First-principles data

According to r2SCAN, Ir₅Mn₂SiB₂ [P4/mbm, no. 127] has a nearest neighbours (Ir–B) of 2.17 Å, a nearest neighbours (Ir–Si) of 2.51 Å and a nearest neighbours (Mn–B) of 2.60 Å.
According to r2SCAN, Sn₃Zn₂Au₄ [C2/m, no. 12] has a field gradient Vzz (Zn) of 6.52 ×10²¹ V/m², a field gradient's asymmetry (Zn) of 0.23, a quadrupole coupling size (Zn) of 19.2 MHz and a highest NQR line (Zn) of 5.71 MHz.
According to r2SCAN, Ru₂NbMg [Fm3̄m, no. 225] has a mean Bader basin volume (Mg) of 4.9 Å³, a mean Bader basin volume (Nb) of 13.5 Å³ and a mean Bader basin volume (Ru) of 21.0 Å³.
At the r2SCAN+rVV10 level, YLaCa₂Se₄ [P2/m, no. 10] shows a wavelength (dip in reflectance) of 500 nm and a reflectance (dip in reflectance) of 9 %.